Simulation summary

r²SCAN+rVV10 predicts that an F atom (in F5W; bonded to W; F-W 1.92 Å) of the adsorbed product of the step N-H* + WF6 → N-WF5* + HF on β-Si$_{3}$N$_{4}$(0001) termination carrying 6.0 NH$_{2}$ + 6.0 NH per nm² (coverage 0.67 per nm²) (remark: the product may have lower forms) has a height above the adsorbate-free surface's top heavy atom of 3.6 Å.

r²SCAN ΔSCF gives a Ga atom (neighbours O at 1.85, 1.85 and 1.86 Å; H at 1.59 Å; nearest metal Ga at 3.22 Å; 1.59 Å from the defect) at an O vacancy holding one H (charge +1; as H on metal; the missing O was bonded to 2 In, 1 Ga and 1 Zn; nearest metals Ga at 1.9 Å, In at 2.4 Å, In at 2.5 Å, Zn at 2.6 Å and In at 3.4 Å) in amorphous oxide with a metal composition of In:Ga:Zn = 3:1:1 (remark: not checked against measurements; a learned potential made the glass; without the cell's charged background, about 0.2 eV higher per unit of positive charge) a core-level Ga 2p binding-energy shift (relative to its element's mean in the defect-free film) of 0.01 eV.